| compound | system | functional | remark | C_Q (e²qQ/h) of ¹¹⁵In [MHz] | EFG asymmetry parameter η |
|---|---|---|---|---|---|
| a-InGaO (In:Ga = 1:1) | In atom (neighbours O at 2.08, 2.13, 2.14, 2.17, 2.23 and 2.27 Å; nearest metal Ga at 2.98 Å; 3.66 Å from the defect) at an O vacancy (charge +2; the missing O was bonded to 2 In and 1 Ga; nearest metals In at 2.1 Å, In at 2.4 Å, Ga at 2.6 Å, Ga at 3.6 Å and In at 3.7 Å) | LAK on r2SCAN geometries | such values missed their lab check, which had only other elements; a learned potential made the glass; includes a lasting rearrangement of the glass | -139 | 0.42 |